First-principles data

## amorphous SiO2 with 1.4 free OH per nm², etch step (*O)3SiF + HF(g) + NH3(g) → (*O)2SiF2 + *OH + NH3(g) (HF breaking the Si-O back bond, with NH3 as the proton's relay), at the Si that starts bonded to F at 1.58, O at 1.62, O at 1.64 and O at 1.66 Å, whose 1.66 Å bond breaks, 1.45 nm² cell
r2SCAN+rVV10 results
remark: one patch of a glass that a learned potential made; one site of one small amorphous model; the saddle covers only a later part of the step; the surface is metastable, as it has a lower form
dipole change Δμ per cell along the outward surface normal (TS minus starting surface): 0.46 e Å

## F/H-terminated GaN(10-10) (one F per surface Ga, one H per surface N), etch step *GaF + *NH + HCl(g) → *GaF-Cl + *NH-H (HCl splitting its H-Cl bond over GaF and NH), 0.99 nm² supercell
r2SCAN+rVV10 results
outward dipole moment of the cell with the products adsorbed, relative to the unreacted surface: -0.09 e Å

## silicon (100) surface in the 2×1 reconstruction with one hydrogen atom at each end of every dimer, etch step Br2(g) → Br (held as an anion, near the surface but with no covalent bond to it) + Br (on a further Si and its neighbour Si), with the surface's Si-Si parted (the first reaction of Br2 near the Si-Si dimer bond of (*Si)2(*SiH)SiBr), 1.18 nm² supercell
r2SCAN+rVV10 results
dipole change Δμ per cell along the outward surface normal (TS minus starting surface): -0.58 e Å
transition-state Hirshfeld charge of the reacting silicon atom: 0.09 e
outward dipole moment of the cell with the products adsorbed, relative to the unreacted surface: -0.76 e Å

## bare HfO<sub>2</sub>(-111) in the monoclinic phase, reaction AlMe2Cl → AlMeCl* + Me* (dissociative adsorption), 1.31 nm² surface cell
r2SCAN+rVV10 results
remark: other bonds change too
outward dipole change Δμ per cell (TS − initial surface): -0.21 e Å
Δμ<sub>z</sub> (outward), adsorbed-product state minus pre-step surface: -0.23 e Å